DFT results

At the r²SCAN+rVV10 level, C4H4CdCl2N6 (space group C2/c, No. 15) shows a stacking period per layer in the parent crystal of 10.23 Å and a shortest distance between atoms in adjacent layers of 2.28 Å.

According to r²SCAN+rVV10 with HSE06 band edges, N at the S position (N_S) in CsTmS2 (space group R-3m, No. 166) (defect formation energy minimized over growth conditions) has an E_form (EF at midgap) of 1.91 eV.